DFT results

Within rev-vdW-DF2, MeOH adsorbed on bare cubic TaN(100), distorted (coverage 0.65 per nm², intact) (remark: the thin slab distorts; the surface is metastable, as it has a lower form) is found to have a d_min(O_ads-Ta_surf) of 2.25 Å.